Calculated properties

Stillinger-Weber (force field) predicts that ordered Hg0.5Zn0.5Se in #156 (remark: without LO-TO splitting) has a top zone-centre optical mode of 324 cm-1.
PBEsol gives ordered Sn0.375Si0.125Ge0.5 in #215 a length of lattice vector a of 5.963 angstrom, a theoretical density of 5.283 g/cm3, a mean nearest-neighbour (NN) spacing of 2.517 angstrom, a shortest bond length from Si to its first coordination sphere of 2.449 angstrom and a maximum first-shell bond length around silicon of 2.449 angstrom.
PBEsol predicts that ScGaAlN3 in #156 ([1-100]–[11-20] shear strain: +1.8%) has a calculated smallest direct gap of 1.827 eV.
PET-MAD-S 1.6 (machine-learned potential) gives AgAs3 in #221 an atomic volume of 19.1 Å^3/atom.